Simulation summary

Task: estimate the DFT (r2SCAN) result for BaMg3S4 [Pm].
Answer: enthalpy of formation -1.68 eV atom⁻¹

Q: What does DFT (r2SCAN) give for BiBrCaO2 [No. 63]?
A: The enthalpy of formation is -2.12 eV atom⁻¹.